{"formula": "strontium nitride fluoride(001) slab", "sg": "No. 227", "case": "13.2-Å-thick slab", "xc": "r2SCAN", "surface formation energy [J/m^2]": 0.5}
{"formula": "platinum monoboride(100) slab", "sg": "No. 139", "case": "7.6-Å-thick slab", "xc": "HISS+SOC", "work function φ [eV]": 5.1}
{"formula": "Al3GaP3As", "case": "thin (11-20)-oriented layer, slab thickness of about 10 Å, indexed in the ordered cell, As atoms nearest the surface replaced with N", "xc": "r2SCAN", "EA [eV]": 3.6}
{"formula": "Sc2Cu2Sn", "sg": "Cmmm", "case": "(110) surface, 7.9 Å film", "xc": "PBEsol", "work function φ [eV]": 3.3}
{"formula": "CuAu3Hf2", "case": "thin (110)-oriented layer, ~7 Å thick, outermost Au replaced by Hg", "xc": "BEEF-vdW", "remark": "doubtful: the run may have ended in a false, metastable or unconverged electronic or spin state", "degree of spin polarisation around E_F [%]": 7.32, "largest single-site spin moment (m_max) [μ_B]": 0.208}
{"formula": "TaTiAl2", "sg": "P4/mmm", "xc": "PET-OMAD-S (machine-learned potential)", "mean atomic volume [Å3/atom]": 16}
{"formula": "Cs2Li3I5", "sg": "C2/m", "case": "(010) surface, 7.0 Å film", "xc": "HSE03+SOC", "EA [eV]": 1.6}
{"formula": "AlZn5Ag4", "sg": "No. 123", "xc": "HSE06", "remark": "doubtful: it includes the strain energy of another functional's geometry", "formation energy [eV/atom]": 0.0}
{"formula": "Al3CuNiPt3", "sg": "No. 146", "case": "neutral Pt-on-Al antisite, 32-atom simulation cell, with respect to the elemental phases", "xc": "PBEsol", "E_f [eV]": 1.7}
{"formula": "AlInPAs(100) slab", "sg": "No. 25", "case": "10.2-Å-thick slab", "xc": "r2SCAN", "IP [eV]": 5.5}
{"formula": "AlInP2", "sg": "No. 8", "xc": "GFN1-xTB (tight binding)", "mean atomic volume [Å3/atom]": 24}
{"formula": "CoSeBr", "sg": "No. 12", "xc": "HISS", "calculated minimum direct band gap [eV]": 2.359}
{"formula": "La3HfBi5", "sg": "P63/mcm", "xc": "MGGAC", "electronic density of states near the Fermi level (within about 0.4 eV) [states/eV per atom]": 0.326}
{"formula": "Sr3LaPd4As4", "sg": "C2/m", "xc": "HSE06", "calculated band-gap energy [eV]": 0.0}
{"formula": "Ta7Cr6", "sg": "R-3m", "case": "(10-11) surface, 8.4 Å film", "xc": "HSEsol", "remark": "doubtful: it includes the strain energy of another functional's geometry", "surface formation energy [J/m^2]": 3.4}
{"formula": "BaSrAgB2S6", "sg": "Cm", "xc": "PET-OMAD-S (machine-learned potential)", "incompressibility [GPa]": 41}
{"formula": "RuCo3Zr3Mg", "sg": "No. 8", "xc": "SOGGA", "magnetic moment per atom [μB per atom]": 0.2}
{"formula": "ZrIr2In", "sg": "I4/mmm", "case": "(100) surface, 8.6 Å film", "xc": "r²SCAN+D3(BJ)-ATM", "electronic density of states near the Fermi level (within about 0.2 eV) [states/eV per atom]": 0.447}
{"formula": "Hg2CdS2Se", "sg": "No. 5", "case": "neutral native Cd interstitial, 24-atom simulation cell, with respect to the elemental phases", "xc": "LDA", "remark": "doubtful: it includes the strain energy of another functional's geometry", "E_f [eV]": 0.8}
{"formula": "W3Nb4", "sg": "No. 166", "case": "substitutional Ta on the Nb site (next to 5 Nb and 3 W), 1-in-16 replacement", "xc": "optB88-vdW", "electronic density of states near the Fermi level (within about 0.4 eV) [states/eV per atom]": 0.841}
{"formula": "GaCoY", "sg": "No. 189", "xc": "PBEsol", "mean atomic volume [Å3/atom]": 17}
{"formula": "Ni5Nb", "sg": "No. 216", "case": "substitutional vanadium on the Nb site, 1-in-4 replacement", "xc": "r²SCAN+rVV10", "substitution energy [eV]": 1.2}
{"formula": "orthorhombic barium metatitanate", "case": "substitutional Mg on the Ti site, 1-in-8 replacement", "xc": "HSE06", "remark": "doubtful: the cell isn't fully relaxed", "calculated width of the largest electronic gap close to E_F [eV]": 3.429, "calculated energy of the lowest unoccupied state relative to the highest occupied state [eV]": 0.244, "total magnetization of the cell [μ_B]": 2, "largest single-site spin moment (m_max) [μ_B]": 0.415, "experimental value": "BaTiO3 (P4mm): band gap = 3.3 eV (n-type)"}
{"formula": "Fe4ZrSi2(001) slab", "sg": "No. 136", "case": "9.2-Å-thick slab", "xc": "HSE06", "magnetic moment per atom [μB per atom]": 1.6}
{"formula": "VSnPtSe6", "sg": "Cm", "case": "sheet, 1 layer", "xc": "LDA", "largest single-site spin moment (m_max) [μ_B]": 1.085}
{"formula": "Hg3Se2Te", "sg": "Cc", "xc": "r²SCAN+D4+SOC", "remark": "doubtful: it includes the strain energy of another functional's geometry", "formation energy [eV/atom]": -0.2}
{"formula": "CrMnY4Mg2B2", "sg": "No. 139", "xc": "PBEsol", "remark": "doubtful: the average over energy may be far from the value at the Fermi level itself, and can even change the other way", "electronic density of states near the Fermi level (within about 0.4 eV) [states/eV per atom]": 0.761}
{"formula": "Rh2Ti", "sg": "No. 65", "xc": "PBEsol", "electronic density of states near the Fermi level (within about 0.2 eV) [states/eV per atom]": 0.693}
{"formula": "AlGa6P2As5", "sg": "No. 8", "case": "substitutional Si on the P site (next to 1 Al and 3 Ga), 1-in-6 replacement", "xc": "LDA", "remark": "doubtful: it includes the strain energy of another functional's geometry", "substitution energy [eV]": 1.7}
{"formula": "indium(II) telluride-I", "case": "substitutional Sn on the In site (4-fold site), 1-in-16 replacement", "xc": "PBEsol", "remark": "doubtful: the moment doesn't fit the electron count, so bands are partly filled on this k-mesh", "total magnetization of the cell [μ_B]": 0.749, "largest single-site spin moment (m_max) [μ_B]": 0.082}
{"formula": "GaZn2Ti3(100) slab", "sg": "No. 65", "case": "5.9-Å-thick slab", "xc": "PBEsol", "electronic density of states near the Fermi level (within about 0.2 eV) [states/eV per atom]": 1.308}
{"formula": "Ca2SrO3(10-10) slab", "sg": "No. 164", "case": "9.0-Å-thick slab", "xc": "PBEsol", "EA [eV]": 2.4}